* Mg$_{3}$O$_{4}$Zn (I4/mmm): DD-r2SCANH with spin-orbit coupling calculated E$_{g}$ 6.1 eV
* Au$_{2}$CaO$_{4}$ (I4$_{1}$/a): HSE06 hybrid DFT calculated E$_{g}$ 3.4 eV
* O$_{5}$Te$_{2}$ (P2$_{1}$), (1 0 1) face: r2SCAN meta-GGA surface energy 0.7 J m⁻²
* O$_{5}$SbV (C2/c): r2SCAN+U a-axis lattice thermal conductivity κ$_{lat}$ at 300 K (r2SCAN+U, phonon BTE) 4.01 W/(m K), κ$_{lat}$,b (300 K, BTE, r²SCAN+U) 3.34 W/(m K), κ$_{L}$ along c at 300 K (r2SCAN+U, phonon BTE) 5.24 W/(m K), largest eigenvalue of κ$_{lat}$ (r2SCAN+U, phonon BTE, T = 300 K) 5.75 W/(m K), r2SCAN+U BTE phonon MFP at 50% thermal conductivity accumulation at 300 K 11.4 nm, average lattice thermal conductivity of the isotopically pure crystal at 300 K (BTE, r2SCAN+U) 4.36 W/(m K)